DFT results

| Formula | Space group | Method | Energy above the ground-state hull [meV atom⁻¹] | Cohesive energy [eV per atom] | Volumetric mass density [g cm⁻³] | Formation energy with SOC [eV per atom] |
|---|---|---|---|---|---|---|
| AlCl6MgTl | #149 | r²SCAN+rVV10 | 53 | 3.58 | 3.25 | -1.806 |
| RbTlTiO3 | Cmcm | DFT (r2SCAN) | 17 | 5.01 | 5.57 | -2.312 |